Simulation summary

Calculations on the etch step (*O)3Si(OH) + HF(g) + NH3(g) → (*O)2SiF(OH) + *OH + NH3(g) (HF breaking the Si-O back bond, with NH3 as the proton's relay) on amorphous SiO2 with 2.1 OSiMe3 and 2.1 OH per nm² (at the Si that starts bonded to O at 1.60, O at 1.61, O at 1.62 and O at 1.65 Å, whose 1.61 Å bond breaks, 1.45 nm² cell) with HSE06-D3(BJ)//r2SCAN+rVV10 with a CCSD(T) cluster correction (remark: not checked against measurements; a better way to the gas may need less; one patch of a glass that a learned potential made; one site of one small amorphous model) yield a desorption energy E_des of the volatile product of 0.53 eV.
Calculations on the etch step (*N)2SiF2 + HF(g) + H2O(g) → (*N)SiF3 + *NH + H2O(g) (HF breaking the Si-N back bond, with H2O as the proton's relay; once the site has reacted with 1 HF; the site also has a dative bond to *NH2) on β-Si3N4(0001) with 6.0 OH and 6.0 NH per nm² (1.50 nm² cell) with RPBE//r2SCAN+rVV10 (remark: not checked against measurements; a better way to the gas may need less; the surface is metastable, as it has a lower form) yield a desorption energy E_des of the volatile product of 0.19 eV.
With RPBE//r2SCAN+rVV10, we obtain for the reaction NH3(g) + C2H5* → NH2* + C2H6(g) (exchange with a surface group; the molecule's H atom bonds to the surface group's C atom, and the rest of the molecule stays on the surface) at a surface Ga atom on otherwise uncovered (10-10) surface of GaN (co-adsorbed H on an adjacent N, slab supercell with 1.32 nm² surface area per side) (remark: not checked against measurements; includes a rearrangement after desorption) a desorption energy E_des (gaseous product) of -0.77 eV.
Calculations on the reaction O-H* + CoCp(CO)2 → O-Co(CO)2* + CpH (first ligand exchange) on hydroxyl-covered α-Al2O3(0001) surface bearing 15.3 bridging OH groups nm⁻² (1.37 nm² supercell) with HSE06-D3(BJ)//r2SCAN+rVV10 (remark: not checked against measurements; includes a rearrangement after desorption; other bonds change too) yield a desorption energy E_des (gaseous product) of -1.26 eV.
Calculations on the etch step (*Si)SiI3 + HI(g) → *SiH + SiI4(g) (HI breaking the last Si-Si back bond; once the site has reacted with 2 HI) on Si(111) surface with each topmost Si atom bonded to one H atom (cell area 1.15 nm²) with r2SCAN+rVV10 (remark: not checked against measurements; a better way to the gas may need less; may include the relief of strain in an etched pit; other bonds change too; the product probably lies well above its usual form) yield a desorption energy E_des of the volatile product of 0.53 eV.